rev-vdW-DF2 gives boron arsenide (P63/mmc, #194) a theoretical density of 3.911 g/cc, an avg. NN distance r_NN of 1.956 Å, a cell parameter a of 3.387 Å and an average As-site bond length (3 nearest neighbors) of 1.956 Å. Experiment gives BAs (F-43m) a density of 5.22 g/cm³.
PBEsol gives Ba2SnTiO6 (Fm-3m) a theoretical density of 6.673 g/cc, an avg. NN distance r_NN of 2.166 Å, a cell parameter a of 8.117 Å and an average Sn-site bond length (6 nearest neighbors) of 2.082 Å.
PBEsol gives FeMg3S8 (R-3) a theoretical density of 3.172 g/cc, an avg. NN distance r_NN of 2.231 Å, a cell parameter a of 8.275 Å, a lattice constant c of 10.20 Å and an average Mg-site bond length (6 nearest neighbors) of 2.543 Å.
PBEsol gives LaInNi2O6 (R3, #146) a theoretical density of 7.255 g/cc, an avg. NN distance r_NN of 1.986 Å, a cell parameter a of 5.313 Å, a lattice constant c of 13.12 Å and an average La-site bond length (6 nearest neighbors) of 2.491 Å.
r²SCAN gives SrAlP (P4/nmm, #129) a theoretical density of 2.963 g/cc, an avg. NN distance r_NN of 2.511 Å, a cell parameter a of 4.291 Å, a lattice constant c of 8.863 Å and a mean first-shell distance ⟨R⟩ for the Al site of 2.249 Å.
PBEsol predicts that TaNb3P4 (P3m1, #156) has a theoretical density of 6.450 g/cc, an avg. NN distance r_NN of 2.400 Å, a cell parameter a of 3.351 Å, a lattice constant c of 15.45 Å and an average P-site bond length (4 nearest neighbors) of 2.419 Å.
PBEsol predicts that Li3PbGaTe4 (P-43m, #215) has a theoretical density of 4.893 g/cc, an avg. NN distance r_NN of 2.762 Å, a cell parameter a of 6.497 Å and an average Pb-site bond length (10 nearest neighbors) of 3.137 Å.
PBEsol predicts that lanthanum ferrite (Imma, #74) has a theoretical density of 7.198 g/cc, an avg. NN distance r_NN of 2.030 Å, a cell parameter a of 5.385 Å, a b lattice parameter of 7.615 Å, a lattice constant c of 5.462 Å and an average Fe-site bond length (6 nearest neighbors) of 1.933 Å. Experimentally, LaFeO3 (orthorhombic perovskite, Pbnm setting, Pnma) has a density of 6.656 g/cm³ (X-ray density).